Simulation summary

Task: estimate the a mean-field microkinetic model on RPBE//rev-vdW-DF2 (worse than guessing on published processes) result for thermal atomic layer deposition of molybdenum on molybdenum (321) by alternating exposures to first Mo((CH3)3CN)2(N(CH3)2)2 and then Al(CH3)3 (doses: 10 Pa for 2 s then 100 Pa for 10 s, with 5 s purges) (remark: this model missed its lab check; every site acts as a step edge in the model; the model has no sink for the precursor's carbon, so any that stays limits growth; saturation is unsure, as dense layers rebuild the surface; no growth of Mo, with solid C favoured; that may be false, as this functional puts deposition too far uphill; not yet steady).
Answer: net Mo deposition per ALD cycle at 300 °C 0.00 atoms/nm²